Calculated properties

[r2SCAN with HSE06 band edges] sinoite (disilicon dinitride oxide), Bi-for-Si substitution (Bi(Si)), Δμi = 0 for all elements, relative to the elemental phases (remark: not converged with the cell's size; not checked against measurements): formation energy with the Fermi level at midgap = 7.44 eV, stable charge state q at midgap EF = -1 e
[r2SCAN with HSE06 band edges] bromellite (beryllium oxide), N-for-O substitution (N(O)), Δμi = 0 for all elements, relative to the elemental phases (remark: not checked against measurements): formation energy with the Fermi level at midgap = 4.41 eV, stable charge state q at midgap EF = -1 e
[r2SCAN with HSE06 band edges] tetragonal barium titanate (space group P4mm), Cl interstitial defect (Cl(i)), Δμi = 0 for all elements, relative to the elemental phases (remark: the perfect host is probably unstable at 0 K; a lower state may be missing; the guest may have taken a host atom's site; not checked against measurements): formation energy with the Fermi level at midgap = 3.61 eV, stable charge state q at midgap EF = 1 e
[hybrid DFT (HSE06)] wurtzite GaN (space group P63mc), Br on N's site, with the pure elements as reservoirs (remark: not checked against measurements): formation energy with the Fermi level at midgap = 2.65 eV, stable charge state q at midgap EF = 2 e, energy of formation for net charge +2 with the electron chemical potential at the VBM = -0.56 eV
[rev-vdW-DF2 with HSE06 band edges] ordered Ge0.25Si0.75 (space group P-4m2), Mo interstitial defect (Mo(i)), ordered compound, μi set to the pure elements (remark: a lower state may be missing; not checked against measurements): formation energy with the Fermi level at midgap = 2.49 eV, stable charge state q at midgap EF = 0.00 e
[rev-vdW-DF2 with HSE06 band edges] 3C-silicon carbide (space group F-43m), W-for-Si substitution (W(Si)), Δμi = 0 for all elements, relative to the elemental phases (remark: not checked against measurements): formation energy with the Fermi level at midgap = 3.71 eV, stable charge state q at midgap EF = 2 e
[r2SCAN with HSE06 band edges] ordered Hf0.5Zr0.5O2 (space group P-1), Au-for-Hf substitution (Au(Hf)), ordered compound, μi set to the pure elements (remark: not checked against measurements): formation energy with the Fermi level at midgap = 11.68 eV, stable charge state q at midgap EF = -1 e
[hybrid DFT (HSE06)] zinc-blende Ge0.5Si0.5, C-for-Si substitution (C(Si)), Δμi = 0 for all elements, relative to the elemental phases (remark: not checked against measurements): formation energy with the Fermi level at midgap = 2.45 eV, stable charge state q at midgap EF = 0.00 e, energy of formation for net charge 0 with the electron chemical potential at the VBM = 2.45 eV
[r2SCAN with HSE06 band edges] wurtzite indium nitride, W-for-In substitution (W(In)), Δμi = 0 for all elements, relative to the elemental phases (remark: an unsure finite-size correction; not checked against measurements): formation energy with the Fermi level at midgap = -3.58 eV, stable charge state q at midgap EF = 3 e
[rev-vdW-DF2 with HSE06 band edges] cristobalite-like germanium diselenide (space group I-42d), In-for-Ge substitution (In(Ge)), Δμi = 0 for all elements, relative to the elemental phases (remark: not checked against measurements): formation energy with the Fermi level at midgap = -0.21 eV, stable charge state q at midgap EF = -1 e
[rev-vdW-DF2 with HSE06 band edges] ordered Sc0.125Al0.875N (space group Cm), Si-for-Al substitution (Si(Al)), chemically ordered alloy, 4b position with a first shell of 4 N at a mean radius of 1.89 Å, each μ fixed at its elemental-phase value (remark: not checked against measurements): formation energy with the Fermi level at midgap = 0.46 eV, stable charge state q at midgap EF = 1 e
[rev-vdW-DF2 with HSE06 band edges] beta-Ga2O3 (space group C2/m), interstitial K, with the pure elements as reservoirs (remark: a lower state may be missing; not checked against measurements): formation energy with the Fermi level at midgap = 2.89 eV, stable charge state q at midgap EF = 1 e
[hybrid DFT (HSE06)] cubic gallium arsenide, C interstitial defect (C(i)), Δμi = 0 for all elements, relative to the elemental phases (remark: a lower state may be missing; not checked against measurements): formation energy with the Fermi level at midgap = 5.12 eV, stable charge state q at midgap EF = 0.00 e, energy of formation for net charge +1 with the electron chemical potential at the VBM = 4.57 eV, energy of formation for net charge 0 with the electron chemical potential at the VBM = 5.12 eV, energy of formation for net charge -1 with the electron chemical potential at the VBM = 6.17 eV
[r2SCAN with HSE06 band edges] ordered Ga0.125Al0.875N (space group Cm), As-for-N substitution (As(N)), ordered alloy, 2a site coordinated by 3 Al and 1 Ga at an average distance of 1.91 Å, chemical potentials set to those of the pure elements (remark: not checked against measurements): formation energy with the Fermi level at midgap = 5.42 eV, stable charge state q at midgap EF = 0.00 e
[hybrid DFT (HSE06)] C-type scandium oxide, P-for-O substitution (P(O)), Δμi = 0 for all elements, relative to the elemental phases (remark: not checked against measurements): formation energy with the Fermi level at midgap = 7.25 eV, stable charge state q at midgap EF = 1 e, energy of formation for net charge +3 with the electron chemical potential at the VBM = -1.08 eV, energy of formation for net charge +1 with the electron chemical potential at the VBM = 4.39 eV, energy of formation for net charge -1 with the electron chemical potential at the VBM = 11.64 eV
[rev-vdW-DF2 with HSE06 band edges] wurtzite cadmium selenide (space group P63mc), O interstitial defect (O(i)), Δμi = 0 for all elements, relative to the elemental phases (remark: a lower state may be missing; not checked against measurements): formation energy with the Fermi level at midgap = 0.07 eV, stable charge state q at midgap EF = 0.00 e
[hybrid DFT (HSE06)] MgAl2O4 spinel (space group Fd-3m), Cr on Mg's site, with the pure elements as reservoirs (remark: a hybrid suits this metal reservoir poorly; not checked against measurements): formation energy with the Fermi level at midgap = 2.82 eV, stable charge state q at midgap EF = 1 e, energy of formation for net charge +3 with the electron chemical potential at the VBM = -3.11 eV, energy of formation for net charge +2 with the electron chemical potential at the VBM = -3.06 eV, energy of formation for net charge +1 with the electron chemical potential at the VBM = -0.77 eV, energy of formation for net charge 0 with the electron chemical potential at the VBM = 2.93 eV
[rev-vdW-DF2 with HSE06 band edges] anatase titanium dioxide (space group I41/amd), Pb-for-Ti substitution (Pb(Ti)), Δμi = 0 for all elements, relative to the elemental phases (remark: not checked against measurements): formation energy with the Fermi level at midgap = 8.06 eV, stable charge state q at midgap EF = 0.00 e
[r2SCAN with HSE06 band edges] ferroelectric LiNbO3 (space group R3c), Na on Nb's site, with the pure elements as reservoirs (remark: not checked against measurements): formation energy with the Fermi level at midgap = 8.64 eV, stable charge state q at midgap EF = -4 e
[hybrid DFT (HSE06)] ZnInGaO4 (space group R3m), As on Zn's site, with the pure elements as reservoirs (remark: not checked against measurements): formation energy with the Fermi level at midgap = -0.69 eV, stable charge state q at midgap EF = 3 e, energy of formation for net charge +3 with the electron chemical potential at the VBM = -5.24 eV
[r2SCAN with HSE06 band edges] α-tellurium dioxide (space group P41212), Ta-for-Te substitution (Ta(Te)), Δμi = 0 for all elements, relative to the elemental phases (remark: not checked against measurements): formation energy with the Fermi level at midgap = -5.46 eV, stable charge state q at midgap EF = 1 e
[r2SCAN with HSE06 band edges] rutile magnesium fluoride, Y-for-Mg substitution (Y(Mg)), Δμi = 0 for all elements, relative to the elemental phases (remark: not checked against measurements): formation energy with the Fermi level at midgap = -1.84 eV, stable charge state q at midgap EF = 1 e
[hybrid DFT (HSE06)] rutile germanium dioxide (space group P42/mnm), Ta-for-Ge substitution (Ta(Ge)), Δμi = 0 for all elements, relative to the elemental phases (remark: a hybrid suits this metal reservoir poorly; not checked against measurements): formation energy with the Fermi level at midgap = -3.89 eV, stable charge state q at midgap EF = 1 e, energy of formation for net charge +1 with the electron chemical potential at the VBM = -5.79 eV, energy of formation for net charge 0 with the electron chemical potential at the VBM = -2.15 eV
[r2SCAN with HSE06 band edges] cubic dysprosium oxide, Ga-for-Dy substitution (Ga(Dy)), Wyckoff 8a site with 6 O neighbours, mean distance 2.28 Å, chemical potentials set to the elemental phases (remark: the guest's 4f shell is frozen; not checked against measurements): formation energy with the Fermi level at midgap = 5.30 eV, stable charge state q at midgap EF = 0.00 e